Calculated properties

BaO7P2Zn (P-1), point defect Sb_Zn, substitution level 1/4
functional: hybrid DFT (HSE06)
ΔE_sub: 3.57 eV

Au2Sr3 (R-3), point defect Ga_Au, substitution level 1/12
functional: hybrid DFT (HSE06)
ΔE_sub: 0.99 eV